We ran r²SCAN+rVV10 on bobierrite (Mg3(PO4)2·8H2O) and found that its effective electron mass along a* is 0.54 m_e, its electron effective mass along [001] is 0.55 m_e and its electron effective mass m_e* along the b direction is 0.56 m_e. We ran r²SCAN on LiSbTeO6 [P-31c, trigonal] and found that its electron mass m* in the basal (ab) plane is 0.40 m_e and its electron effective mass along [001] is 0.64 m_e. When BaPrTcN4 [P2_1/m, monoclinic] is calculated with r²SCAN, the electron effective mass m_e* along the b direction is 0.87 m_e, the electron m* at 5° relative to the c axis is 1.2 m_e and the effective mass of electrons at an angle of 5° to the normal of the (100) plane is 5.7 m_e. We ran r²SCAN on LiCdPuO5 [C2/c] and found that its electron effective mass along [101] is 2.2 m_e, its m_e* (12° from [10−1]) is 11 m_e and its electron effective mass m_e* along the b direction is 36 m_e. We ran r²SCAN+rVV10 on C15H16O4S [P-1, triclinic] and found that its effective mass of electrons at an angle of 23° to the crystallographic b axis is 8.4 m_e and its m_e* (7° from [11−1]) is 13 m_e. We ran r²SCAN+rVV10 on In4Se3S [Pmn2_1, orthorhombic] and found that its electron effective mass m_e* along the a direction is 0.33 m_e, its electron effective mass m_e* along the b direction is 0.36 m_e and its electron effective mass along [001] is 1.1 m_e. When Eu(SCN)2 [C2/c, monoclinic] is calculated with r²SCAN, the electron effective mass m_e* along the b direction is 1.2 m_e, the effective mass of electrons at an angle of 9° to the normal of the (100) plane is 2.1 m_e and the electron m* at 9° relative to the c axis is 4.7 m_e. We ran r²SCAN on Ba2LaZn2TaO8 [P4/mmm, tetragonal] and found that its electron mass m* in the basal (ab) plane is 0.31 m_e. When Zr2I3Cl3 [Amm2, orthorhombic] is calculated with r²SCAN+rVV10, the electron effective mass m_e* along the b direction is 1.1 m_e, the electron effective mass along [001] is 2.7 m_e and the electron effective mass m_e* along the a direction is 7.0 m_e. When RbCd(SCN)3 [P2_1/c, monoclinic] is calculated with r²SCAN, the electron m* at 17° relative to the c axis is 1.8 m_e, the effective mass of electrons at an angle of 17° to the normal of the (100) plane is 2.7 m_e and the electron effective mass m_e* along the b direction is 4.3 m_e. When CaLaAgTeSe2 [Cmcm] is calculated with r²SCAN+rVV10, the electron effective mass m_e* along the a direction is 0.49 m_e, the electron effective mass along [001] is 1.3 m_e and the electron effective mass m_e* along the b direction is 2.2 m_e. When LiPdH2F8 [P-1, triclinic] is calculated with r²SCAN+rVV10, the effective mass of electrons at an angle of 5° to the crystallographic b axis is 4.1 m_e, the effective mass of electrons at an angle of 6° to the normal of the (100) plane is 19 m_e and the electron m* at 3° relative to the a–b plane normal is 31 m_e. When InSbSeS2 [P2_1/m, monoclinic] is calculated with r²SCAN+rVV10, the electron effective mass m_e* along the b direction is 0.19 m_e, the m_e* (11° from [10−1]) is 0.33 m_e and the m_e* (2° from [101]) is 1.5 m_e. When GeSi [P21] is calculated with r²SCAN, the electron effective mass m_e* along the a direction is 0.22 m_e, the electron effective mass m_e* along the b direction is 0.22 m_e and the electron effective mass along [001] is 0.92 m_e. We ran r²SCAN+U on MgMnTeO6 [P-31c, trigonal] and found that its electron mass m* in the basal (ab) plane is 3.5 m_e and its electron effective mass along [001] is 6.6 m_e. When CuHgSCl [Pmma] is calculated with r²SCAN+rVV10, the electron effective mass m_e* along the a direction is 0.30 m_e, the electron effective mass along [001] is 0.35 m_e and the electron effective mass m_e* along the b direction is 0.65 m_e. When Cs2Be3Se4 [Ibam, orthorhombic] is calculated with r²SCAN, the electron effective mass m_e* along the b direction is 0.44 m_e, the electron effective mass m_e* along the a direction is 0.44 m_e and the electron effective mass along [001] is 0.57 m_e. When Rb3Ta2AsS11 [Cc, monoclinic] is calculated with r²SCAN+rVV10, the m_e* (9° from [10−1]) is 0.98 m_e, the m_e* (14° from [101]) is 3.7 m_e and the electron effective mass m_e* along the b direction is 8.3 m_e. When Sr6La2Al5Ta3O24 [R-3m, rhombohedral] is calculated with r²SCAN, the electron mass m* in the basal (ab) plane is 1.2 m_e and the electron effective mass along [001] is 2.8 m_e. When Rb3K2AuBi2 [R-3m, rhombohedral] is calculated with r²SCAN+rVV10, the electron mass m* in the basal (ab) plane is 0.20 m_e and the electron effective mass along [001] is 0.14 m_e. When CaCu2O4 [Pmna, orthorhombic] is calculated with r²SCAN, the electron effective mass m_e* along the a direction is 0.75 m_e, the electron effective mass along [001] is 2.2 m_e and the electron effective mass m_e* along the b direction is 27 m_e. We ran r²SCAN+U on Li4MgNi3O8 [P2/c, monoclinic] and found that its electron effective mass m_e* along the b direction is 1.6 m_e, its electron m* at 5° relative to the c axis is 1.9 m_e and its effective mass of electrons at an angle of 5° to the normal of the (100) plane is 2.5 m_e. When YBiO3 [Pnma, orthorhombic] is calculated with r²SCAN, the electron effective mass m_e* along the a direction is 0.49 m_e, the electron effective mass m_e* along the b direction is 1.4 m_e and the electron effective mass along [001] is 1.4 m_e. We ran r²SCAN on Rb3CoRh2Se6 [C2/m, monoclinic] and found that its electron effective mass m_e* along the a direction is 0.34 m_e, its electron effective mass m_e* along the b direction is 0.34 m_e and its effective mass of electrons along the ab-plane normal is 0.70 m_e. When Li3ReH8 [I-42m, tetragonal] is calculated with r²SCAN, the electron mass m* in the basal (ab) plane is 1.3 m_e and the electron effective mass along [001] is 0.94 m_e. When Cs3SbO4 [Pnma] is calculated with r²SCAN+rVV10, the electron effective mass along [001] is 0.43 m_e, the electron effective mass m_e* along the b direction is 0.49 m_e and the electron effective mass m_e* along the a direction is 0.49 m_e. When hexagonal Li3P is calculated with r²SCAN, the electron mass m* in the basal (ab) plane is 0.37 m_e and the electron effective mass along [001] is 0.25 m_e. When Ca3Ga3N5 [P-1, triclinic] is calculated with r²SCAN, the m_e* (11° from [1−1−1]) is 0.25 m_e, the m_e* (16° from [111]) is 0.26 m_e and the m_e* (15° from [1−11]) is 0.30 m_e. We ran r²SCAN on Ac2N2Te [C2/c] and found that its electron m* at 4° relative to the c axis is 0.32 m_e, its electron effective mass m_e* along the b direction is 0.44 m_e and its effective mass of electrons at an angle of 4° to the normal of the (100) plane is 0.72 m_e. We ran r²SCAN+rVV10 on RbPbPS4 [P2_12_12_1, orthorhombic] and found that its electron effective mass m_e* along the a direction is 0.40 m_e, its electron effective mass m_e* along the b direction is 0.97 m_e and its electron effective mass along [001] is 34 m_e. When NaTl2NpS4 [P2/m] is calculated with r²SCAN+rVV10, the electron effective mass along [10−1] is 0.37 m_e, the electron effective mass m_e* along the b direction is 1.5 m_e and the m_e* (5° from [101]) is 3.9 m_e. We ran r²SCAN on K4Zn2GeSi [Amm2, orthorhombic] and found that its electron effective mass m_e* along the a direction is 0.48 m_e, its electron effective mass m_e* along the b direction is 0.76 m_e and its electron effective mass along [001] is 1.9 m_e.